DFT results

Formula & Space group & Functional & Remark & Energy of mixing from KNa2TlCl4 and KNa2TlBr4 in the P2/m structure [meV/atom] \\
\hline
KNa2TlBr3Cl & Pm, #6 & PBEsol+D3(BJ) & doubtful: it includes the strain energy of another functional's geometry & 4.344 \\